DFT-PBEsol run on Mo2Pd3 in I4/mmm, (110) surface, 5.8 Å film finished: surface energy γ = 2.59 J/m2
DFT-PBEsol run on Ra2Sn in Fm-3m, (311) surface, 10.2 Å film finished: surface energy γ = 0.53 J/m2
SevenNet-l3i5 (machine-learned potential) run on MnCo₂Al intermetallic in No. 225, (1 1 0) facet, 6.0-Å-thick slab finished: surface energy γ = 2.07 J/m2
r2SCAN+rVV10 run on RbCl₂F(1 1 0) surface in No. 123, 11.2-Å-thick slab finished: surface energy γ = 0.17 J/m2
PET-OMat-S (machine-learned potential) run on iridium cobalt germanide (IrCoGe₂) in No. 123, (1 1 0) facet, 6.2-Å-thick slab finished: surface energy γ = 0.77 J/m2
PET-OMat-S (machine-learned potential) run on hafnium zirconium gold antimonide (Hf₃Zr₃AuSb₂) in No. 189, (101̄0) facet, 6.7-Å-thick slab finished: surface energy γ = 1.49 J/m2
SCAN+rVV10 run on uranium molybdenum carbide (UMoC₂) in No. 62, (0 0 1) facet, 11.0-Å-thick slab (remark: doubtful: it includes the strain energy of another functional's geometry) finished: surface energy γ = 3.39 J/m2
N12 run on calcium sulfide (Ca₄S₃) in No. 166, (101̄1) facet, 6.8-Å-thick slab (remark: doubtful: it includes the strain energy of another functional's geometry) finished: surface energy γ = 0.93 J/m2